Simulation summary

InSb, (110) film, around 9 angstroms thick, outermost antimony swapped out for arsenic; PBE0@PBE; electron affinity 3.6 eV
P-AuBr, sheet, 4-layer-thick film; MS2; electron affinity 3.5 eV
Ba2YNbO6 [Fm-3m], (110) surface, 5.9 Å film; DFT-PBEsol; electron affinity 2.7 eV
monoclinic SnPb₂Mg₃Se₆ [C2/m, #12], (010) slab, 12.4 Å thick film; DFT-r2SCAN; electron affinity 3.3 eV
tetragonal Sc₂S₂Se [I4̄m2, #119], (100) slab, 7.6 Å thick film; DFT-PBEsol; electron affinity 5.4 eV
monoclinic ordered Mg₀.₅Cd₀.₅ClBr [Cm, #8], sheet, 3-layer-thick film; PBEsol+D3(BJ) (remark: doubtful); electron affinity 3.9 eV
AlNO4 [P21], (100) surface, 11.6 Å film; DFT (LDA); electron affinity 5.3 eV
orthorhombic KNaTe [Pnma, #62], (001) slab, 4.7 Å thick film; DFT-PBE; electron affinity 1.3 eV
rhombohedral CdI₂ [R3m, #160], sheet, number of layers: 1; HSE06+D3(BJ); electron affinity 3.5 eV
rhombohedral BaHgO₂ [R3̄m, #166], (112̄0) slab, 8.4 Å thick film; PBE0@PBE; electron affinity 1.5 eV
wurtzite AlP [P63mc], (11-20) surface, 5.8 Å film; WC; electron affinity 4.6 eV
orthorhombic ordered CdS₀.₅Se₀.₅ [Pmn2₁, #31], (100) slab, 8.3 Å thick film; DFT-PBE; electron affinity 4.1 eV
trigonal In₂AlAs₃ [P3m1, #156], (112̄0) slab, 4.3 Å thick film; HSEsol; electron affinity 3.5 eV
A-La₂O₃, (0001) slab, 18.6 Å thick film; vdW-DF2; electron affinity 2.0 eV [experiment: La2O3 (P-3m1): electron affinity = 1.9 eV]
orthorhombic ordered In₀.₈Ga₀.₂As [Imm2, #44], (100) slab, 8.6 Å thick film; HSE06+D3(BJ)-ATM; electron affinity 3.9 eV
GeS, neutral Ge antisite on the S site in a sheet, 32-atom host supercell; PBE+D3; electron affinity 4.2 eV
Li2ClF [P4/mmm], (110) surface, 7.1 Å film; DFT (LDA); electron affinity 1.3 eV
rhombohedral ordered PbS₀.₆Se₀.₂Te₀.₂ [R3m, #160], (112̄0) slab, 8.6 Å thick film; DFT (LDA); electron affinity 3.9 eV
hexagonal ordered InSe₀.₅S₀.₅ [P6₃mc, #186], sheet, 3-layer-thick film; PBE+D3(BJ) (remark: doubtful); electron affinity 5.0 eV
wurtzite ZnTe [P63mc], (11-20) surface, 4.2 Å film; DFT (LDA); electron affinity 3.1 eV [experiment: ZnTe (cubic, F-43m): electron affinity = 3.5 eV]
orthorhombic InGaAlAs₃ [Imm2, #44], (010) slab, 4.1 Å thick film; DFT-PBEsol; electron affinity 3.9 eV
rhombohedral ordered Zn₀.₅Hg₀.₅Te [R3m, #160], (112̄0) slab, 11.3 Å thick film; HSEsol; electron affinity 4.1 eV
rhombohedral Al₂NP [R3m, #160], (112̄0) slab, 10.3 Å thick film; PBE+D3; electron affinity 4.1 eV
alpha-quartz SiO2 [P3221], (0001) surface, 5.5 Å film; HSE06@PBE; electron affinity 4.4 eV [experiment: SiO2 (amorphous): electron affinity = 0.9 eV (298 K)]